According to hybrid DFT (HSE06), CsGdCoO3 (space group Cmcm) has a calculated smallest direct band-gap energy Eg,dir of 2.54 eV.

At the r2SCAN+rVV10 level, MgNpRb2S4 (space group No. 10) shows a mean atoms-in-molecules (AIM) charge on Rb of 0.79 e, a mean atoms-in-molecules (AIM) charge on Mg of 1.71 e, a mean atoms-in-molecules (AIM) charge on Np of 2.05 e and a mean atoms-in-molecules (AIM) charge on S of -1.34 e.